Calculated properties

| Compound | Symmetry | System | Functional | Remark | Result |
|---|---|---|---|---|---|
| monoclinic HfO2 | P21/c | In on Hf's site next to interstitial H, charge 0, C1 symmetry, local vibrational mode: the 2nd highest of 2, a bend or wag of H across its bond to O | DFT-r2SCAN | - | share of the mode's kinetic energy (on the defect's H) 0.90; share of the mode's kinetic energy (on an O 0.97 Å from the defect's H) 0.06 |
| Si | - | nearest-neighbor F_{i}–Te_{Si} pair, charge +1, C3v symmetry, local vibrational mode: the only one, mainly a stretch of Si-F | DFT-r2SCAN | - | share of the mode's kinetic energy (on the defect's F) 0.61; share of the mode's kinetic energy (on a Si 1.70 Å from the defect's F) 0.34; angle of the motion from a ⟨111⟩ direction (for the defect's F) 0 degrees |
| InGaZnO4 | P2/m | Si on Ga's site next to Si on Ga's site, Ga and Zn ordered in rows, charge +2, Ci but nearly C2h symmetry, local vibrational mode: the 5th highest of 8 | DFT-r2SCAN | - | share of the mode's kinetic energy (on an O 1.66 Å from the defect's Si, the highest in share of 4 such) 0.26; share of the mode's kinetic energy (on an O 1.66 Å from the defect's Si, the 2nd highest in share of 4 such) 0.25; share of the mode's kinetic energy (on the other of the defect's two Si) 0.14; share of the mode's kinetic energy (on one of the defect's two Si) 0.14; share of the mode's kinetic energy (on an O 1.66 Å from the defect's Si, the 3rd highest in share of 4 such) 0.06; share of the mode's kinetic energy (on an O 1.66 Å from the defect's Si, the 4th highest in share of 4 such) 0.05 |
| bixbyite In2O3 | Ia-3, #206 | N_{i} center, charge +2, C1 symmetry, local vibrational mode: the highest of 3 | DFT-r2SCAN | - | share of the mode's kinetic energy (on the defect's N) 0.63; share of the mode's kinetic energy (on an O 1.34 Å from the defect's N) 0.24; share of the mode's kinetic energy (on an O 1.36 Å from the defect's N) 0.13; angle of the motion from a ⟨111⟩ direction (for the defect's N) 16 degrees |
| α-Al2O3 | - | nearest-neighbor O_{i}–C_{Al} pair, charge -1, C1 symmetry, local vibrational mode: the 3rd highest of 3 | DFT-r2SCAN | - | share of the mode's kinetic energy (on an O 1.40 Å from the defect's C) 0.24; share of the mode's kinetic energy (on an O 1.34 Å from the defect's C) 0.23; share of the mode's kinetic energy (on the defect's C) 0.22; share of the mode's kinetic energy (on the defect's O) 0.16; angle of the motion from the c axis (for the defect's C) 28 degrees |
| ordered Hf0.5Zr0.5O2 | Pc, #7 | nearest-neighbor H_{i}–v_{O} pair, polar orthorhombic phase, Hf and Zr in alternate (001) planes, charge +1, at a 3-fold site of O, C1 symmetry, local vibrational mode: the 3rd highest of 3 | DFT-r2SCAN | the H fills the vacancy; the structure may be metastable in r2SCAN; may lie within the host's longitudinal optical band | share of the mode's kinetic energy (on the defect's H) 0.84 |
| low quartz (O2Si) | - | nearest-neighbor Na_{i}–B_{Si} pair, charge +1, C1 symmetry, local vibrational mode: the 3rd highest of 4, in a phonon gap | DFT-r2SCAN | - | share of the mode's kinetic energy (on an O 1.35 Å from the defect's B) 0.29; share of the mode's kinetic energy (on a nearby Si, the higher in share of 2 such) 0.20; share of the mode's kinetic energy (on an O 1.39 Å from the defect's B) 0.16; share of the mode's kinetic energy (on a nearby Si, the lower in share of 2 such) 0.14; share of the mode's kinetic energy (on the defect's B) 0.12 |
| GaN | - | nearest-neighbor H_{i}–Mn_{Ga} pair, charge 0, C3v symmetry, local vibrational mode: the 3rd highest of 3, mostly of atoms other than the defect's H, in a phonon gap | DFT-r2SCAN | - | share of the mode's kinetic energy (on an N 1.02 Å from the defect's H) 0.68; share of the mode's kinetic energy (on the defect's H) 0.04 |